Task: estimate the DFT-LDA result for a (100) slab of SnPb₄Se₅ (I4/mmm) (6.4 Å slab).
Answer: E_surf 0.64 J m-2

Q: What does PET-MAD-S 1.6 (machine-learned potential) give for a (11-20) slab of ordered TiPtGe₀.₅Si₀.₅ (R3m) (8.3 Å slab)?
A: The E_surf is 2.12 J m-2.

Q: What does HSE06@PBE give for the (11-20) surface of Li3As (P6/mmm) (4.5 Å film)?
A: The E_vac − E_VBM is 3.89 eV.

Task: estimate the GGA-PBE result for a (110) slab of Al₃ZnNi₃Fe (P4mm) (6.2 Å slab).
Answer: density of states N(E) averaged over approximately E_F ± 0.2 eV 0.622 states/eV per atom, spin polarization around the Fermi energy -26.10 % and maximum atom-resolved spin moment 1.963 μ_B

Task: estimate the PET-OMat-S (machine-learned potential) result for Sn₄SiCGe₄ (Imm2).
Answer: mean atomic volume 24.9 Å³/atom

Task: estimate the GGA-PBE result for a (001) slab of rutile tungsten(IV) oxide (4.0 Å slab).
Answer: calculated energy gap 0.00 eV

Q: What does r2SCAN meta-GGA give for a (11-20) slab of ordered Ta₀.₅Nb₀.₅C (P-6m2) (7.6 Å slab)?
A: The density of states N(E) averaged over approximately E_F ± 0.2 eV is 0.353 states/eV per atom.

Task: estimate the DFT-LDA result for MnMg₁₄Ca (Amm2).
Answer: density of states N(E) averaged over approximately E_F ± 0.4 eV 0.531 states/eV per atom, spin polarization around the Fermi energy -19.53 % and maximum atom-resolved spin moment 3.843 μ_B

Q: What does r2SCAN meta-GGA give for Sc2AlIn3N6 (P2/m) (remark: doubtful)?
A: The harmonic average of the effective mass of holes over crystal directions is 0.673 m₀.

Q: What does GGA-PBE give for MoNbCN (P3m1)?
A: The bulk modulus B_0 is 315 GPa.

Task: estimate the GGA-PBEsol result for a (10-10) slab of hexagonal-diamond germanium (P6₃/mmc) (hydrogen-terminated film, 6.9 Å thick).
Answer: distance between the slab's top and bottom atomic planes, not counting H 4.529 angstrom and minimum pair distance r_min (H atoms omitted) 2.443 angstrom

Task: estimate the GGA-PBE result for the point defect Mo_Nb in NbVSe₄ (P-6m2) (site fraction 1/4) (remark: doubtful: it includes the strain energy of another functional's geometry).
Answer: substitution energy 0.62 eV

Task: estimate the PBE+D3(BJ) result for the point defect I_Te in zirconium(IV) telluride (P-3m1) (doped with 12.5% iodine and biaxially strained by +1% in the (0001) plane).
Answer: lattice parameter a 3.904 angstrom, c 6.604 angstrom, average bond length at the dopant site (3 nearest neighbors) 2.962 angstrom and change in average atomic volume 1.322 %

Q: What does PET-OMat-S (machine-learned potential) give for the point defect I_Se in ordered MgS₀.₅Se₀.₅ (P-4m2) (site fraction 1/8)?
A: The substitution energy is 1.45 eV.

Q: What does r2SCAN meta-GGA give for the point defect Nb_Ta (site 2 of 3) in Ta₂HfC₃ (P2/m) (x_Nb = 25%)?
A: The lattice parameter a is 5.541 angstrom, the b is 3.195 angstrom, the c is 7.822 angstrom, the average bond length at the dopant site (6 nearest neighbors) is 2.272 angstrom and the change in average atomic volume is 0.220 %.

Task: estimate the rev-vdW-DF2 result for the point defect Al_Sn in cotunnite-type tin dichloride (Pnma) (x_Al = 25%).
Answer: lattice parameter a 7.851 angstrom, b 4.372 angstrom, c 9.018 angstrom, average bond length at the dopant site (7 nearest neighbors) 2.959 angstrom and change in average atomic volume -0.473 %

Task: estimate the HSE06@PBE result for a (11-20) slab of 2H-zinc monosulfide (3.8 Å slab).
Answer: electron affinity (EA) 2.96 eV
As measured, ZnS (phase not stated) has an electron affinity of 3.8 eV.

Task: estimate the PBE+D3 result for ordered In₀.₇₅Ga₀.₂₅N (P-43m).
Answer: formation energy -0.22 eV per atom

Q: What does PBE+D3(BJ) give for a (101) slab of copper monoxide (P4₂/mmc) (10.1 Å slab)?
A: The calculated energy gap is 0.00 eV.

Task: estimate the PBE+D3 result for a 2D slab of BiSbSe₃ (Cm) (layer count 2) (remark: doubtful).
Answer: E_vac − E_VBM 5.51 eV

Task: estimate the r2SCAN meta-GGA result for a (10-10) slab of cadmium monoxide (ca. 12 Å thick, outermost cadmium exchanged for nickel).
Answer: maximum atom-resolved spin moment 1.459 μ_B

Task: estimate the GGA-PBEsol result for ZnSc₂S₄ (Fd-3m).
Answer: bulk modulus B_0 83 GPa

Q: What does GGA-PBEsol give for a (100) slab of VTaN₂ (Imm2) (8.5 Å slab)?
A: The E_surf is 3.45 J m-2.

Q: What does DFT-LDA give for ordered Si₀.₈₇₅Ge₀.₁₂₅ (Cm)?
A: The mean atomic volume is 19.8 Å³/atom.